According to transition-state theory on r²SCAN-D4//PBE0-D3(BJ), the gas-phase reaction Rh(iPr-amd)(chd) + H2 → RhH(chd) + HiPr-amd (chd: 1,3-cyclohexadiene, iPr-amd: N,N'-diisopropylacetamidinato) (remark: not checked against measurements; the saddle lies below the separated products; oxidative addition wasn't searched) has a log10 of the pseudo-first-order rate constant in s⁻¹ at 100 Pa of co-reactant and 300 °C of -2.5 and a log10 of the pseudo-first-order rate constant in s⁻¹ at 100 Pa of co-reactant and 400 °C of -0.4.
At the transition-state theory on ωB97M-V level, the gas-phase reaction Y(OMe)3 + NH3 → Y(NH2)(OMe)2 + MeOH (remark: not checked against measurements; the saddle lies below the separated products; the reactants first form a complex; the barrier from the reactants' complex may be much higher) shows a log10 of the pseudo-first-order rate constant in s⁻¹ at 100 Pa of co-reactant and 200 °C of -1.0, a log10 of the pseudo-first-order rate constant in s⁻¹ at 100 Pa of co-reactant and 300 °C of 0.5 and a log10 of the pseudo-first-order rate constant in s⁻¹ at 100 Pa of co-reactant and 400 °C of 1.6.
At the transition-state theory on ωB97M-V//PBE0-D3(BJ) level, the gas-phase reaction TaMe5 + H2O → TaMe4(OH) + CH4 (remark: not checked against measurements; the barrier from the reactants' complex may be much higher) shows a log10 of the pseudo-first-order rate constant in s⁻¹ at 100 Pa of co-reactant and 200 °C of 0.4, a log10 of the pseudo-first-order rate constant in s⁻¹ at 100 Pa of co-reactant and 300 °C of 0.7 and a log10 of the pseudo-first-order rate constant in s⁻¹ at 100 Pa of co-reactant and 400 °C of 0.9.
At the transition-state theory on ωB97M(2)//PBE0-D3(BJ) level, the gas-phase reaction Rh(Me-amd)(C2H4)2 + NH3 → Rh(NH2)(C2H4)2 + HMe-amd (Me-amd: N,N'-dimethylacetamidinato) (remark: not checked against measurements; the saddle lies below the separated products; the barrier from the reactants' complex may be much higher) shows a log10 of the pseudo-first-order rate constant in s⁻¹ at 100 Pa of co-reactant and 400 °C of -2.2.